Task: estimate the r2SCAN result for an O atom (bonded to 1 In, 1 Ga and 1 Zn at 1.84 to 2.11 Å) in underdense amorphous InGaZnO$_{4}$ of density 5.24 g/cm³ (quenched structure 4, no defects) (remark: such values missed their lab check; a learned potential made the glass).
Answer: quadrupole coupling C_Q of ¹⁷O 5.85 MHz and field-gradient asymmetry η 0.10